{"formula": "Ru lattice-matched in-plane to an Ti(0001) substrate", "xc": "r²SCAN+rVV10 in VASP", "remark": "this method missed its lab check on wetting; the slab's magnetism may be an artefact; includes a change of the substrate itself", "cohesive energy per atom of the first monolayer on the substrate, including film–substrate bonding, vs. free atoms (positive = bound) [eV]": 7.03, "energy change per atom on swapping the first monolayer with the substrate's outermost layer [eV]": -0.22}
{"formula": "pseudomorphic V on Pd(111)", "xc": "DFT-PBEsol", "remark": "the same calculation in r2SCAN+rVV10 missed its lab check on wetting; the program warned about an electronic state", "cohesive energy per atom of the first monolayer on the substrate, including film–substrate bonding, vs. free atoms (positive = bound) [eV]": 5.66}
{"formula": "Co lattice-matched in-plane to an Pt(111) substrate", "xc": "r²SCAN+rVV10", "remark": "this method missed its lab check on wetting; the slab's magnetism may be an artefact", "cohesive energy per atom of the first monolayer on the substrate, including film–substrate bonding, vs. free atoms (positive = bound) [eV]": 4.64, "energy change per atom on swapping the first monolayer with the substrate's outermost layer [eV]": -0.79}
{"formula": "pseudomorphic Nb on bare θ-TaN(0001), ending in Ta", "xc": "rev-vdW-DF2", "remark": "the same calculation in r2SCAN+rVV10 missed its lab check on wetting; the program warned about an electronic state", "cohesive energy per atom of the first monolayer on the substrate, including film–substrate bonding, vs. free atoms (positive = bound) [eV]": 7.55}
{"formula": "V lattice-matched in-plane to an Ru(0001) substrate", "xc": "rev-vdW-DF2", "remark": "the same calculation in r2SCAN+rVV10 missed its lab check on wetting; the program warned about an electronic state", "cohesive energy per atom of the first monolayer on the substrate, including film–substrate bonding, vs. free atoms (positive = bound) [eV]": 5.49}
{"formula": "Pd lattice-matched in-plane to an Mg(0001) substrate", "xc": "r²SCAN+rVV10", "remark": "this method missed its lab check on wetting", "cohesive energy per atom of the first monolayer on the substrate, including film–substrate bonding, vs. free atoms (positive = bound) [eV]": 4.46, "energy change per atom on swapping the first monolayer with the substrate's outermost layer [eV]": -0.89}
{"formula": "pseudomorphic Pd on Pt(111)", "xc": "RPBE", "remark": "the same calculation in r2SCAN+rVV10 missed its lab check on wetting", "cohesive energy per atom of the first monolayer on the substrate, including film–substrate bonding, vs. free atoms (positive = bound) [eV]": 3.17, "energy change per atom on swapping the first monolayer with the substrate's outermost layer [eV]": -0.04}
{"formula": "pseudomorphic Pt on Zn(0001)", "xc": "rev-vdW-DF2", "remark": "the same calculation in r2SCAN+rVV10 missed its lab check on wetting; the program warned about an electronic state", "cohesive energy per atom of the first monolayer on the substrate, including film–substrate bonding, vs. free atoms (positive = bound) [eV]": 5.85}
{"formula": "V lattice-matched in-plane to an Os(0001) substrate", "xc": "DFT-PBEsol", "remark": "the same calculation in r2SCAN+rVV10 missed its lab check on wetting; the program warned about an electronic state", "cohesive energy per atom of the first monolayer on the substrate, including film–substrate bonding, vs. free atoms (positive = bound) [eV]": 6.01}